Within r²SCAN on r²SCAN+rVV10 geometries, a free-standing Hf0.5Zr0.5O2 slab (parent phase: polar orthorhombic Pca21, orientation: (011), cation layers: 8) (polar axis c, Hf and Zr in alternate planes, with 1 × (3 O replaced by 2 N) on each face per 37 Å² cell) (remark: not checked against measurements) is found to have a ΔE_bulk of the parent phase relative to the m-phase (P21/c) of 54.6 meV per cation and a vacuum level of the positively polarized surface relative to the negatively polarized surface of -0.58 eV.

a free-standing HfO2 slab (parent phase: polar orthorhombic Pca21, orientation: (111), cation layers: 4) (polar axis c, bare) was studied in PBEsol on r²SCAN+rVV10 geometries (remark: not checked against measurements), where its ΔE_bulk of the parent phase relative to the m-phase (P21/c) equals 60.0 meV per cation and its vacuum level of the positively polarized surface relative to the negatively polarized surface equals -1.61 eV.